1. Co3Ge7 (space group Im-3m, no. 229): DFT (r2SCAN) SC transition temperature (mu star = 0.10) 0.00 K, SC transition temperature (mu star = 0.16) 0.00 K
2. Au2CaF8 (space group I422, no. 97), n-type carriers: HSE06+SOC S at carrier concentration 1e+18 cm⁻³ and T = 600 K -774 uV/K, S at carrier concentration 1e+19 cm⁻³ and T = 600 K -576 uV/K, S at carrier concentration 1e+20 cm⁻³ and T = 600 K -378 uV/K, S at carrier concentration 1e+21 cm⁻³ and T = 600 K -187 uV/K
3. protactinium oxytribromide (space group C2/m, no. 12), p-type conduction: r2SCAN+SOC max. power factor/τ (T = 300 K) 7.2 ×10¹⁰ W/(m K² s), max. power factor/τ (T = 600 K) 12 ×10¹⁰ W/(m K² s), max. power factor/τ (T = 900 K) 16 ×10¹⁰ W/(m K² s)
4. Ag2Se4SiZn (space group I-4, no. 82): DFT (r2SCAN) isochoric specific heat capacity (298 K) 0.299 J/(g K)